Calculated properties

formula, case, functional, remark, result
N_O in a-InGaZnO₄ (cooling rate 270 K/ps), "charge -1, as a nitride ion, with N bonded to Ga at 1.86 Å, Ga at 1.92 Å, In at 2.10 Å, In at 2.19 Å", r2SCAN meta-GGA, a learned potential made the glass, largest harmonic vibrational wavenumber with only the defect atoms free to move 762 1/cm; Bader charge q_Bader of that N -1.55 e
Cl_O defect in a-In-Ga-Zn-O with a cation ratio of In:Ga:Zn = 2:3:1, "charge +1, as a chloride ion, with Cl bonded to Ga at 2.44 Å, In at 2.68 Å, In at 2.81 Å, In at 2.84 Å", r2SCAN meta-GGA, a learned potential made the glass, largest harmonic vibrational wavenumber with only the defect atoms free to move 250 1/cm; Bader charge q_Bader of that Cl -0.69 e